{"compound": "Ta2FeIr2NiZn2", "space_group": "P-4m2", "method": "PET-OMat-S (machine-learned potential)", "bulk modulus B [GPa]": 216}
{"compound": "CuNi₆Mn", "space_group": "P4/mmm", "method": "MACE-MPA-0 (machine-learned potential)", "formation enthalpy [eV atom⁻¹]": -0.04}